First-principles data

Within PBE, CaMnF4 [I4/mcm] (-1.2% biaxial strain in the (001) plane) (remark: without LO-TO splitting) is found to have a top optical phonon of 425 cm⁻¹.
Ti2AlC MAX phase [#194] (at 3 GPa) was studied in PBE (remark: without LO-TO splitting), where its top optical phonon equals 654 cm⁻¹.
Within PBEsol, trigonal ScAlN2 [#164] (+1.5% biaxial strain in the (0001) plane) (remark: without LO-TO splitting) is found to have a top optical phonon of 725 cm⁻¹.
Within PET-MAD-S 1.6 (machine-learned potential), chalcopyrite silver aluminium selenide (+3% biaxial strain in the (110) plane, other dimensions held) (remark: without LO-TO splitting) is found to have a top optical phonon of 333 cm⁻¹.
orthorhombic Ga2BAs3 [#44] (-1% biaxial strain in the (010) plane) was studied in MACE-MPA-0 (machine-learned potential) (remark: without LO-TO splitting), where its top optical phonon equals 390 cm⁻¹.
Within PET-OMAD-S (machine-learned potential), CuPt-ordered GaAlAs2 [R3m] (+3.6% uniaxial strain along [0001]) (remark: without LO-TO splitting) is found to have a top optical phonon of 342 cm⁻¹.
cubic lead metasilicate [#221] (+1.6% biaxial strain in the (111) plane, other dimensions held) was studied in PBE (remark: without LO-TO splitting), where its top optical phonon equals 499 cm⁻¹.
Within PBEsol, a free-standing 2D crystal of TaTeSe (on the lattice of MoTeSe) (remark: without LO-TO splitting) is found to have a top optical phonon of 258 cm⁻¹.